| compound | space group | functional | remark | result |
|---|---|---|---|---|
| ZnHgPbSe3 | P3m1 | AM05 | - | hole effective mass mh* harmonically averaged over directions 0.587 m_e |
| BaPtCdGa2 | I-4m2 | DFT (PBEsol) | - | volume per atom 22.3 Å3/atom |
| Co2PtIr2Al3 | Pmm2 | MS-PBEl | doubtful: it includes the strain energy of another functional's geometry | enthalpy of formation -0.51 eV per atom |
| Hf3GeO8 | Cmmm | DFT (PBEsol) | - | theoretical Eg^dir 1.339 eV |